At the r²SCAN + dilute-defect thermodynamics with r²SCAN vibrations level, Si vacancy in MoSi2 in I4/mmm (remark: this method missed its lab check on diffusion in compounds; may not be converged with the cell's size) shows a base-10 logarithm of the equilibrium number of defects per lattice site at 400 °C in the stoichiometric compound of -17.0, a log10 of the equilibrium defect site fraction (per lattice site) at 400 °C, 0.2 at.% Mo excess of -6.1 and a log10 of the equilibrium defect site fraction (per lattice site) at 400 °C, 0.2 at.% Si excess of -24.3.